DFT results

| compound | space group | case | functional | remark | compressive true stress σ_true at 24% compressive strain [GPa] |
|---|---|---|---|---|---|
| GeTe | R3m, No. 160 | polar rhombohedral structure, in compression along [10-10], other stresses relaxed | r2SCAN | past the first instability in r2SCAN | 6.63 |